{"compound": "amorphous InGaZnO4", "system": "Ga atom (bonded to 4 O; 2.32 Å from the defect) at an O vacancy holding two H (charge +2; as one H on metal and a hydroxyl; the missing O was bonded to 3 In and 1 Ga; nearest metals In at 2.1 Å, In at 2.2 Å, Ga at 2.3 Å, In at 2.4 Å and Ga at 3.4 Å)", "method": "r2SCAN", "remark": "not checked against measurements; a learned potential made the glass; without the cell's charged background, about 0.2 eV higher per unit of positive charge; with the core hole its sign may differ", "initial-state Ga 1s core-level binding energy shift relative to the Ga average in the defect-free film [eV]": 0.44, "initial-state chemical shift of the Ga 1s XPS binding energy from the same atom's defect-free value [eV]": 0.12}